Simulation summary

Formula & Symmetry & Theory & Result \\
\hline
Ag2CdSnS4 & Pm & r²SCAN+rVV10 & mean Bader basin volume (Ag) 22.6 Å³; mean Bader basin volume (Cd) 19.9 Å³; mean Bader basin volume (Sn) 19.4 Å³; mean Bader basin volume (S) 27.6 Å³ \\
CrRuIr$_4$ & #12 & r2SCAN & mean Bader basin volume (Cr) 8.9 Å³; mean Bader basin volume (Ru) 13.1 Å³; mean Bader basin volume (Ir) 15.3 Å³ \\
Rb2PrCl5 & Pnma & r²SCAN+rVV10 & mean Bader basin volume (Rb) 26.4 Å³; mean Bader basin volume (Pr) 19.2 Å³; mean Bader basin volume (Cl) 32.5 Å³ \\
C$_{19}$H$_{10}$BrCl$_3$O & #2 & r²SCAN+rVV10 & mean Bader basin volume (C) 10.2 Å³; mean Bader basin volume (H) 6.5 Å³; mean Bader basin volume (O) 18.5 Å³; mean Bader basin volume (Br) 36.9 Å³; mean Bader basin volume (Cl) 30.0 Å³ \\
CsMnTiS$_3$ & #2 & r2SCAN & mean Bader basin volume (Cs) 35.7 Å³; mean Bader basin volume (Mn) 12.1 Å³; mean Bader basin volume (Ti) 10.2 Å³; mean Bader basin volume (S) 28.9 Å³ \\
Y$_2$Ir$_2$Al & #71 & r2SCAN & mean Bader basin volume (Y) 15.1 Å³; mean Bader basin volume (Ir) 30.5 Å³; mean Bader basin volume (Al) 9.6 Å³ \\
Mg$_8$AgSn$_2$ & #12 & r2SCAN & mean Bader basin volume (Mg) 9.6 Å³; mean Bader basin volume (Ag) 56.8 Å³; mean Bader basin volume (Sn) 55.7 Å³ \\
Y$_8$AsP$_3$S$_4$ & #166 & r2SCAN & mean Bader basin volume (Y) 15.2 Å³; mean Bader basin volume (As) 31.5 Å³; mean Bader basin volume (P) 30.1 Å³; mean Bader basin volume (S) 28.3 Å³ \\